bcc Fe (Im$\bar{3}$m, cubic) by MEAM (force field) -> bulk modulus B 173 GPa; vs experiment: bulk modulus = 170 GPa (293 K)
rhombohedral ZnZrBr$_{6}$ (R$\bar{3}$, rhombohedral) by PET-OMat-S (machine-learned potential) -> bulk modulus B 20 GPa